* monoclinic gallium oxide, Os-for-Ga substitution, charge +2, spin 3/2, on the Ga site with 6 O at a mean 2.00 Å, about Cs symmetry, nucleus: O with 2 Ga at 1.89 Å and 1 Os at 1.94 Å, 1.94 Å from the atom with the most spin: r²SCAN on HSE06 geometries (remark: in a test radical the isotropic part was over 25% off the all-electron value) isotropic hyperfine interaction with the oxygen-17 nucleus -7.75 MHz, anisotropic part b of the ¹⁷O hyperfine interaction (A∥ = a_iso + 2b) -5.21 MHz
* Os (P63/mmc), F trapped at a vacancy, F next to 3 Os: r²SCAN+rVV10 on rescaled r²SCAN geometries (remark: not checked against measurements) ZPE-uncorrected E_bind(F_i–vacancy) with attraction taken as positive 5.44 eV, vacancy trap binding energy for the fluorine interstitial (attraction positive, r2SCAN ZPVE included) 5.48 eV
* ZnO(0001) (wurtzite, hydroxylated, 5.6 bridging OH/nm²), C atom (in C4H12GaN2; bonded to 3 H and N; C-N 1.47 Å; one of 2 alike) of the adsorbed product of the step O-H* + Ga(NMe2)3 → O-Ga(NMe2)2* + HNMe2, adsorbed at an areal density of 0.92/nm²: r²SCAN+rVV10 (remark: the slab has an unscreened polarization field; the product may have lower forms) C-H bond length (min) 1.09 Å, length of the longest carbon–hydrogen bond 1.10 Å, height above the topmost non-hydrogen atom of the adsorbate-free surface 1.4 Å
* SrTiO3 (Pm-3m), cleavage on the (111) plane, cubic perovskite structure, a cut that shares one atomic plane's atoms between the two sides, with O outermost on one side and Sr and O on the other: DFT-r2SCAN (remark: in r2SCAN the structure is unstable, or nearly so, even before it's strained; this cut was chosen for its relaxed work, and a flat one may break fewer bonds) rigid decohesion energy at an opening of 0.15 Å 0.150 J/m^2, rigid decohesion energy at an opening of 0.3 Å 0.519 J/m^2, rigid decohesion energy at an opening of 0.45 Å 1.002 J/m^2, rigid decohesion energy at an opening of 0.6 Å 1.529 J/m^2, rigid decohesion energy at an opening of 0.8 Å 2.216 J/m^2, rigid decohesion energy at an opening of 1.05 Å 2.983 J/m^2
* aqueous-phase HCl attack cleaving the Ti–N linkage of the TiF3-NHTi(OH)3 cluster representing an oxidized titanium nitride surface, 3 additional explicit water molecules, 1 M preassociated etchant, incoming ligand binds to the metal first: ωB97M-V/SMD//B3LYP-D4 (remark: this method missed its lab check; the metal has fewer neighbors than in many solids, so may react far more easily than its film; the metal may hold too few waters; ωB97M-V's barriers on metals are below measured ones; forms with a further bridge, which can be much lower, were left out) gas-phase electronic contribution to the activation free energy at 25 °C 44.9 kJ mol⁻¹, continuum solvation component of the Gibbs free energy barrier at 25 °C -0.1 kJ mol⁻¹, ZPE part of the Gibbs barrier (25 °C) -5.8 kJ mol⁻¹, thermal enthalpy term ΔH‡_therm of the Gibbs energy of activation at 25 °C 1.3 kJ mol⁻¹, entropic contribution (−TΔS‡) to the Gibbs free energy of activation at 25 °C -2.3 kJ mol⁻¹
* an extra O atom in amorphous TaB2, in one cell, at the most stable site, with nearby atoms B 1.43, Ta 2.07, Ta 2.12, Ta 2.31 Å away: DFT-r2SCAN (remark: a learned potential made the glass) lowest of the three O vibrational frequencies with host atoms fixed 365 cm^-1, O vibrational frequency (host atoms fixed, middle of three modes) 557 cm^-1, O vib. freq. (highest of 3, fixed host) 751 cm^-1
* zinc-blende ZnS (F-43m), interstitial Li, in the lowest form on its migration path: DFT-PBEsol (remark: not checked against measurements) triply degenerate eigenvalue of the elastic dipole tensor (q = +1, EF = Ev, > 0 for dilatation of the crystal) 5.4 eV
* wurtzite GaN (P63mc), K on Ga's site, charge +1, spin 3/2, about Cs symmetry, nucleus: Ga with 4 N at 1.95 Å, 2.79 Å from the atom with the most spin: r²SCAN on HSE06 geometries (remark: a state with opposed spins is lower; the ground state is unsure; the isotropic part lacks core polarization; in a test radical the isotropic part was over 25% off the all-electron value) ⁶⁹Ga isotropic hyperfine coupling -3.46 MHz, dipolar hyperfine coupling T(⁶⁹Ga) (A∥ = A_iso + 2T) 0.07 MHz
* the gas-phase reaction Hf(iBu)(OMe)3 → Hf(OMe)3 + iBu: a collision-limit estimate on CCSD(T)//PBE0-D3(BJ) (remark: not checked against measurements) log10 of an upper bound on the high-pressure rate constant in s⁻¹ at 200 °C -13.0, log10 of an upper bound on the high-pressure rate constant in s⁻¹ at 300 °C -7.1, log10 of an upper bound on the high-pressure rate constant in s⁻¹ at 400 °C -2.9
* a Si dangling bond (backed by three O) with B in place of the Si near the interface of SiO2 on Si0.5Ge0.5(001) strained to Si, 3.2 Å into the amorphous SiO2 from interface 2: HISS (remark: one site in one model; shallow levels aren't counted) stable charge from the valence band maximum to the conduction band minimum of Si0.5Ge0.5 0.00 e
* diamond-cubic germanium, As–vacancy pair, at the measured lattice, charge 0, spin 1/2, about Cs symmetry, nucleus: Ge with 3 Ge at 2.47 to 2.48 Å, with the most spin: DD-PBE0 on HSE06 geometries (remark: probably depends on the cell's size; sensitive to the k-mesh) Voronoi atomic spin population ρ 0.236 electrons
* hydroxylated monoclinic HfO2(001) surface (7.6 bridging OH/nm²), surface Hf atom (bonded to 6 O, and to Cl of the adsorbate; 1.1 Å below the adsorbate-free surface's top heavy atom) beside intact adsorbed AlCl3, adsorbed at an areal density of 0.95/nm²: HSE06 ΔSCF on r²SCAN+rVV10 geometries (remark: its lab check passed, but had no case like this; at best metastable, as a reacted form is lower; less sure for a transition metal in a compound) Hf 4f7/2 binding energy shift relative to the substrate peak 0.45 eV
* a-In-Zn-O (cation ratio In:Zn = 1:5), Zn atom (with a share of the trapped electrons; neighbours O at 1.95 and 2.00 Å; nearest metal Zn at 2.37 Å; 4.43 Å from the defect) at interstitial H (charge -1; as a hydroxyl; nearest metals Zn at 2.4 Å, Zn at 2.5 Å, Zn at 2.7 Å, Zn at 2.8 Å and Zn at 2.8 Å): r²SCAN ΔSCF (remark: not checked against measurements; a learned potential made the glass; it may ionize in a larger cell; metals trap two of the electrons, and in HSE06 such forms are almost never as stable as charge +1; without the cell's charged background, about 0.2 eV higher per unit of positive charge) ΔBE(Zn 2p) relative to the Zn mean in the defect-free film 0.23 eV
* amorphous In-Zn oxide (In:Zn = 2:1), O atom (bonded to 4 In at 2.17 to 2.26 Å), defect-free, quenched sample 4: DFT-r2SCAN (remark: such values missed their lab check; a learned potential made the glass; the sign means little, as η is near 1) ¹⁷O C_Q 1.58 MHz, quadrupolar asymmetry parameter ηQ 0.97
* amorphous In-Ga-Zn-O (In:Ga:Zn = 3:2:1), In atom (with a share of the trapped electrons; neighbours O at 2.05, 2.09 and 2.23 Å; nearest metal Ga at 2.62 Å; 2.1 Å from the defect) at an O vacancy holding one H (charge -1; as H on metal; the missing O was bonded to 2 In, 1 Ga and 1 Zn; nearest metals Ga at 2.1 Å, In at 2.1 Å, Zn at 2.5 Å, In at 2.5 Å and In at 3.6 Å): LAK ΔSCF on r²SCAN geometries (remark: not checked against measurements; a learned potential made the glass; metals trap two of the electrons, and in HSE06 such forms are almost never as stable as charge +1; includes a lasting rearrangement of the glass; without the cell's charged background, about 0.2 eV higher per unit of positive charge) ΔBE(In 3d) relative to the In mean in the defect-free film -0.14 eV
* ZrB2 (P6/mmm), interstitial Ti: DFT-r2SCAN Ti Bader charge 0.80 e, Ti site moment, m(Ti) 0 μ_B, Ω_rel 24.4 Å3, shortest Ti-Zr interatomic distance 1.93 Å, shortest Ti-B interatomic distance 2.12 Å
* amorphous In-Ga-Zn oxide (In:Ga:Zn = 1:4:1), O atom (bonded to 1 In, 2 Ga and 1 Zn; 3.02 Å from the defect) at interstitial H (charge -1; as a hydroxyl; nearest metals Ga at 2.3 Å, Ga at 2.5 Å, Ga at 2.5 Å, Ga at 2.6 Å and Ga at 2.7 Å): HSE06 on r²SCAN geometries (remark: such values missed their lab check; a learned potential made the glass; it may ionize in a larger cell; metals trap two of the electrons, and in HSE06 such forms are almost never as stable as charge +1) ¹⁷O C_Q 1.53 MHz
* amorphous phase of InGaZnO4, reaction Ga-O + HCl → Ga-Cl + H-O of one molecule with one Ga-O bond, FS, typical bond of 1.84 Å, Ga bonded to 4 O, leaving O to 2 Ga and 1 Zn at 115° and 122° to it: r²SCAN+rVV10 (remark: a learned potential made the glass; other bonds change too; the molecule falls apart with no barrier; the attacked bond doesn't fully break) d(Ga–O) between the attacked and leaving atoms 1.92 Å, Ga–Cl distance (attacked atom to the molecule's Cl) 2.60 Å, r(Cl_mol···H_transferred) 2.68 Å, d(O_leaving–H_transferred) 0.99 Å
* TiRu (#221), La-for-Ti substitution: PBEsol on r²SCAN geometries (remark: not checked against measurements) dissolution energy of La with elemental bulk La and Ti as reference states 3.64 eV
* corundum (alumina), Cl-for-O substitution paired with a Si-for-Al substitution, charge -1, spin 1/2, about C1 symmetry, nucleus: O with 4 Al at 1.87 to 1.98 Å, 2.72 Å from the atom with the most spin: PBEsol on HSE06 geometries isotropic hyperfine interaction with the oxygen-17 nucleus -24.7 MHz, anisotropic part b of the ¹⁷O hyperfine interaction (A∥ = a_iso + 2b) -3.19 MHz, ¹⁷O NQCC 2.36 MHz, Voronoi atomic spin population ρ 0.024 electrons
* TiSi2 (Fddd), randomly placed Ni atoms on Ti sites, 2.9 per 100 lattice sites, or 9% of the Ti sites: DFT-PBEsol density of states at the Fermi level 0.37 states/(eV atom)
* scission of the Si-N bond of Si(NHSiH3)(NH2)2-NHSiH3 (a Si3N4 model cluster) by H2PO4⁻ in aqueous solution, 3 additional explicit water molecules, 1 M etchant, associative mechanism: PBE0-D3(BJ)/SMD//B3LYP-D4 (remark: this method missed its lab check) Gibbs energy change ΔG for forming the prereaction complex from the separated reactants at 25 °C 0.8 kJ mol⁻¹, ΔG of TS1 for Si-O bond formation at 25 °C with respect to the separate reactants 31.2 kJ mol⁻¹, relative Gibbs energy of intermediate 1 (adduct, 25 °C, separated reactants = 0) -22.5 kJ mol⁻¹, ΔG of TS2 vs. separated reactants (H transfer, 25 °C) -9.2 kJ mol⁻¹, G(INT2, adduct) − G(separated reactants) at 25 °C -4.3 kJ mol⁻¹, free energy of adduct intermediate IM3 with respect to the isolated reactants at 25 °C -5.1 kJ mol⁻¹
* (010) surface of YF3 with one extra YF3 unit, reaction Y* + 3 F* + 2 Hacac(g) → YF(acac)2(g) + 2 HF(g) at the added Y atom (originally bonded to 6 F), surface area of 1.66 nm² per cell: rev-vdW-DF2//r²SCAN+rVV10 (remark: r2SCAN+rVV10 missed its lab check on which materials etch) overall reaction energy, normalised to the number of atoms removed 1.95 eV
* 4H-SiC (P63mc), S on C's site next to a vacancy of C, on the hexagonal site of C and the hexagonal site of C, net spin 1 μB at charge +1 and 0 μB at charge 0: HSE06 + one-dimensional multiphonon theory (remark: other routes probably dominate; such values missed their lab check badly, and real capture can be far faster) direct non-radiative multiphonon capture cross-section for electrons at 300 K, defect initially in charge state +1 1.8e-17 cm², direct non-radiative multiphonon capture cross-section for electrons at 150 K, defect initially in charge state +1 1.4e-17 cm², direct non-radiative multiphonon capture cross-section for electrons at 450 K, defect initially in charge state +1 3.5e-17 cm², electron trapping coefficient at 300 K via direct multiphonon emission, trap charge state +1 prior to capture 3.6e-10 cm³/s, local Arrhenius activation energy of the electron-capture cross-section σn at about 300 K, trap charge +1 before capture 0.03 eV, direct multiphonon hole capture cross-section at 300 K, charge state 0 3.6e-20 cm²
* IrO2 (iridium oxide) (#136), vacancy-mediated Ta diffusion, substitutional on the Ir site, paired with V_Ir: optB86b-vdW on r²SCAN geometries (remark: the same calculation in r2SCAN missed its lab check; a lower path may be missing) Q at fixed vacancy concentration 4.20 eV
* wurtzite ZnO alloyed with Cd at 8.33% of the cation sites, (0001)-oriented film at -3% epitaxial strain, biaxial, one Zn44Cd4O48 special quasirandom structure, uniform switching through the hexagonal layered (h-BN-type) phase: r²SCAN+rVV10 mean anion shift relative to the cation sublattice 1.467 Å, average dynamical charge per anion along the switching path -1.93 e
* non-polar orthorhombic (Pbcn) HfO2 with Ba on 3.12% of the cation sites and Nb on 6.25% of the cation sites, stress-free, one quasi-random Hf29Nb2BaO64 cell: DFT-PBEsol (remark: not checked against measurements) energy referenced to the polar Pca21 structure 42.1 meV per formula unit
* a-Ga-Zn-O (cation ratio Ga:Zn = 1:2), Zn atom (bonded to 3 O; to 4 O without the defect; 2.55 Å from the defect) at an O vacancy holding one H (charge +1; as H on metal; the missing O was bonded to 1 Ga and 2 Zn; nearest metals Ga at 1.8 Å, Zn at 1.9 Å, Zn at 2.6 Å, Zn at 3.4 Å and Ga at 3.4 Å): LAK on r²SCAN geometries (remark: such values missed their lab check; a learned potential made the glass) ⁶⁷Zn NMR quadrupolar coupling parameter C_Q 53.3 MHz
* (V_O + H) near the interface of amorphous SiO2 with overlying monoclinic HfO2(001), at a depth of 0.8 Å in monoclinic HfO2 from interface 2: DFT-r2SCAN (remark: one site in one model; not checked against measurements) Eb(H) at constant q = 0 (vs. free H atom, Eb > 0 means bound) 3.21 eV
* the reaction N2O* → N2* + O* on Rh(111) precovered with 1.9 (Cp) per nm², 1.57 nm² cell: r²SCAN+rVV10//rev-vdW-DF2 (remark: not checked against measurements; the slab's lower magnetic state isn't used) reaction energy E_rxn, non-interacting separate adsorbates -2.53 eV
* α-quartz silica (#154), F-for-O substitution paired with a Mg-for-Si substitution, N↑ − N↓ equivalent to 1 μB at q = 0 and 0 μB at q = -1: DFT-HSE06 (remark: the carrier changes its orbital on the way; such barriers missed their lab check, and real ones can be far lower) classical barrier for electron capture at charge state 0 (configuration-coordinate diagram) 2.05 eV
* AlInP2 (#115), Na-for-Al substitution: DD-RSH-CAM minimum Na–Al interatomic distance in charge state +4 2.64 Å, Na displacement from the ideal lattice site, charge state +4 2.64 Å, minimum Na–Al interatomic distance in charge state +2 2.67 Å, Na displacement from the ideal lattice site, charge state +2 2.67 Å, minimum Na–P interatomic distance in charge state 0 2.65 Å, Na displacement from the ideal lattice site, charge state 0 0.27 Å